amorphous In-Ga-O with In:Ga = 1:2, O atom (neighbours Ga at 1.88 Å (which has 5 O), Ga at 1.91 Å (5 O), In at 2.02 Å (5 O); 2.51 Å from the defect) at an O vacancy holding one H (charge -1; as H on metal; the missing O was bonded to 2 In and 2 Ga; nearest metals Ga at 1.9 Å, Ga at 2.4 Å, In at 2.5 Å, In at 2.6 Å and In at 2.7 Å) | r²SCAN ΔSCF (remark: not checked against measurements; a learned potential made the glass; metals trap two of the electrons, and in HSE06 such forms are almost never as stable as charge +1; without the cell's charged background, about 0.2 eV higher per unit of positive charge) | O 1s core-level shift (CLS) from the mean O binding energy in the pristine film: -0.24 eV